Compound; Symmetry; Case; Functional; Remark; Result
ordered Ta0.75Nb0.25S2; No. 71; -; DFT (LDA); doubtful: it includes the strain energy of another functional's geometry; formation energy -1.04 eV per atom
Pb2HfTiO6; Cm; -; DFT-r2SCAN; -; "unit cell dimension a 5.930 Å; unit-cell edge length b 5.773 Å; c-axis length 7.950 Å"
GdPd2In; No. 225; -; DFT-PBEsol; -; "mean density of states in a window of roughly ±0.4 eV centred on EF 0.594 states/eV per atom; spin polarisation in the vicinity of the Fermi level -4.01 %; maximum site-projected spin moment 6.995 Bohr magnetons"
Ca3Au8Sn3; No. 2; neutral O at an interstitial site (O_i), 28-atom host supercell, chemical potentials taken from the elemental phases; DFT-PBEsol; -; defect formation enthalpy ΔHf -2.14 eV
SrMgZn; P-6m2; Cu substituting for Zn, 1 in 12; DFT-HSE06; -; mean density of states in a window of roughly ±0.4 eV centred on EF 0.629 states/eV per atom
V3S4; No. 176; S-site Cl (Cl_S) (4-fold site), substituted fraction x = 1/16; DFT (LDA); -; mean density of states in a window of roughly ±0.4 eV centred on EF 0.556 states/eV per atom
trirutile-type MgBi2O6; -; Mg-site Nb (Nb_Mg), substituted fraction x = 1/4; vdW-DF-cx; doubtful; "M_tot per cell 0.000 Bohr magnetons; maximum site-projected spin moment 0.000 Bohr magnetons"
Pt4Ni4Ga; No. 139; (100) surface, slab thickness = 7.8 Å; DFT-HSE06; -; theoretical bandgap 0.00 eV
Ru2CoAl2; No. 139; (001) surface, slab thickness = 14.0 Å; DFT-r2SCAN; -; maximum site-projected spin moment 2.250 Bohr magnetons
MnGaGe; No. 129; Ge-site Pt (Pt_Ge), substituted fraction x = 1/8; DFT-r2SCAN; doubtful: it includes the strain energy of another functional's geometry; energy of substitution -0.98 eV
Pd7InSb2; I4/mmm; (100) surface, 4.0 Å film; optB88-vdW; -; workfunction 4.83 eV
post-perovskite CaSnO3; -; (110) surface, slab thickness = 6.0 Å; r2SCAN+D3(BJ)-ATM; -; surface energy σ 1.61 J m⁻²